Calculated properties

Tl3ZnF5 (P1) was studied in the RPA on the rivals' mixture (on PBEsol's orbitals), where its RPA energy relative to competing phases equals 41 meV per atom.